| formula | system | method | remark | result |
|---|---|---|---|---|
| α-cristobalite SiO$_{2}$(101) with a single-silanol density of 4.9 nm⁻² | reaction O-SiH3* + H2Se → O-SiH2(SeH)* + H2 (co-reactant's ligand exchange; following O-H* + SiH3(NiPr2) → O-SiH3* + HNiPr2; the grafted Si is bonded to one O of the surface), in-plane supercell area of 1.63 nm² | transition-state theory on HSE06-D3(BJ)//r²SCAN+rVV10 with a ωB97M-V cluster correction | r2SCAN+rVV10 missed its lab check on barriers | lg(r/s⁻¹) per vacant site for reaction from the gas phase at 100 °C and 1 Torr -19.1; lg(r/s⁻¹) per vacant site for reaction from the gas phase at 200 °C and 1 Torr -14.8; lg(r/s⁻¹) per vacant site for reaction from the gas phase at 300 °C and 1 Torr -12.0; lg(r/s⁻¹) per vacant site for reaction from the gas phase at 400 °C and 1 Torr -10.0; base-10 log of the elementary-step rate constant, in s⁻¹, from the adsorbed initial state at 100 °C -14.9; base-10 log of the elementary-step rate constant, in s⁻¹, from the adsorbed initial state at 200 °C -9.5 |
| bare InAs(111)B surface in its (2×2) phase | reaction GaCl3(g) → GaCl2* + Cl* (dissociative adsorption) at two atoms of one trimer (bare As and bare As), A = 1.92 nm² per surface cell | transition-state theory on RPBE//r²SCAN+rVV10 | r2SCAN+rVV10 missed its lab check on barriers | log rate (base 10, s⁻¹ per free site) with the gas at 1 Torr as the initial state, at 400 °C -7.6; log rate (base 10, s⁻¹ per free site) with the gas at 1 Torr as the initial state, at 550 °C -5.8; log rate (base 10, s⁻¹ per free site) with the gas at 1 Torr as the initial state, at 700 °C -4.5 |